Task: estimate the HISS result for an O vacancy near the interface of amorphous Al2O3 on cubic bixbyite In2O3(001) (site with 2 Al and 1 In neighbors in amorphous Al2O3, 1.2 Å away from interface 1) (remark: one site in one model; shallow levels aren't counted; a lower structure may be missing).
Answer: stable charge state across the band gap of bixbyite In2O3 2 e